Simulation summary

crystal & symmetry & functional & result \\
\hline
monoclinic Hf5 N6 Ta1 & No. 12 & r²SCAN & elongation of the equilibrium morphology 1.01; Wulff shape flatness 1; average surface energy of the equilibrium crystal shape 1.567 J m-2; formation energy of a 5 nm nanoparticle -1.571 eV per atom \\
tetragonal Cr1 Ni6 Sn1 & No. 123 & r²SCAN & elongation of the equilibrium morphology 1; Wulff shape flatness 1.12; average surface energy of the equilibrium crystal shape 1.92 J m-2; formation energy of a 5 nm nanoparticle 0.144 eV per atom; sphericity of the Wulff shape 0.93 \\